Task: estimate the LDA+U result for thulium manganite (space group Pnma).
Answer: twist of the spin spiral, by the generalised Bloch theorem 0 ° per nm